Computed values

TaVMoRu (space group F-43m) | PBEsol | formation enthalpy -0.27 eV per atom
Sn2ScMg (space group P4/mmm) | HSE06 | formation enthalpy -0.39 eV per atom
V6GeSn5 (space group P3m1) | LDA (remark: doubtful: it includes the strain energy of another functional's geometry) | formation enthalpy 0.67 eV per atom
CdHg2ZnTe2S2 (space group Cm) | PBEsol | formation enthalpy -0.31 eV per atom
CuScCaTe3 (space group P2_1/m) | HSE06 (remark: doubtful: it includes the strain energy of another functional's geometry) | formation enthalpy -1.27 eV per atom
AlGaSeS (space group P3m1) | rev-vdW-DF2 | formation enthalpy -0.78 eV per atom
InCoFeTi (space group F-43m) | PBEsol | formation enthalpy -0.23 eV per atom
NaBaAs (space group F-43m) | RPA@r2SCAN | formation enthalpy -0.99 eV per atom
CdZn3Mg2Se4Te2 (space group P1) | r2SCAN | formation enthalpy -0.92 eV per atom
Zn4MgSSe4 (space group R3m) | GAM | formation enthalpy -0.61 eV per atom
Sn3Ir3Ru3In2Mg (space group Imm2) | rMS-RPBEl (remark: doubtful: it includes the strain energy of another functional's geometry) | formation enthalpy -0.15 eV per atom
MoAg (space group P21/m) | MS-PBEl (remark: doubtful: it includes the strain energy of another functional's geometry) | formation enthalpy 0.41 eV per atom
Ag4TiMg3 (space group P4/mmm) | SOGGA | formation enthalpy -0.12 eV per atom
SnSrNa2Br6 (space group R3) | PBEsol | formation enthalpy -1.61 eV per atom
Al3LuO6 (space group R3) | WC (remark: doubtful: it includes the strain energy of another functional's geometry) | formation enthalpy -3.14 eV per atom
AlScGe2O7 (space group C2) | LDA (remark: doubtful: it includes the strain energy of another functional's geometry) | formation enthalpy -2.69 eV per atom
AgRbBr2 (space group P4/nmm) | PBEsol | formation enthalpy -1.12 eV per atom
Sn3Sb2 (space group P-3m1) | SCAN | formation enthalpy 0.14 eV per atom
NaLiTa2S4 (space group P-3m1) | PET-MAD-S 1.6 (machine-learned potential) | formation enthalpy -1.44 eV per atom
Ga3AlIn2N6 (space group P1) | HSE06 (remark: doubtful: it includes the strain energy of another functional's geometry) | formation enthalpy -0.46 eV per atom
AlGa2BP4 (space group R3m) | PET-MAD-S 1.6 (machine-learned potential) | formation enthalpy -0.39 eV per atom
SnGe2O6 (space group P-31m) | LDA | formation enthalpy -1.93 eV per atom
Be2ZnMgSe4 (space group I-4) | SG4 | formation enthalpy -0.79 eV per atom
Ba2AgAuAs2 (space group P-6m2) | r2SCAN | formation enthalpy -1.02 eV per atom
AgPdPtHf (space group I-4m2) | HSE06 | formation enthalpy -0.80 eV per atom
PtNiTa10 (space group C2/m) | LDA (remark: doubtful: it includes the strain energy of another functional's geometry) | formation enthalpy -0.11 eV per atom
SnIn7Au2 (space group P1) | r2SCAN+SOC (remark: doubtful: it includes the strain energy of another functional's geometry) | formation enthalpy -0.16 eV per atom
AgCuGa2 (space group I4/mmm) | HSE06 (remark: doubtful: it includes the strain energy of another functional's geometry) | formation enthalpy 0.03 eV per atom
AlCu2La (space group R-3m) | PBEsol+D3(BJ) | formation enthalpy -0.25 eV per atom
CuNiY2 (space group Amm2) | MACE-MPA-0 (machine-learned potential) | formation enthalpy -0.35 eV per atom
Y3PtZn2 (space group P4/mmm) | WC | formation enthalpy -0.66 eV per atom
Sn2Cd2HgTe5 (space group Imm2) | LDA | formation enthalpy -0.23 eV per atom